Calculated properties

Within r²SCAN+rVV10, one Cd atom on free-standing monolayer 1T-HfSe2 with one Se vacancy in the upper face (at the transition state for passing through) (remark: the spin state depends on the k-mesh) is found to have a Hirshfeld atomic spin moment, Cd of 0.04 μ_B and a net spin magnetization of 2 μ_B.